First-principles data

Compound	Space group	lab value	Method	Formation energy [eV per atom]
chalcopyrite CdSiAs2	I-42d	formation enthalpy -74.5 kJ/mol	PBE	-0.1